Calculated properties

r²SCAN predicts that cubic Laves phase ScAl2 has a compression modulus of 95 GPa.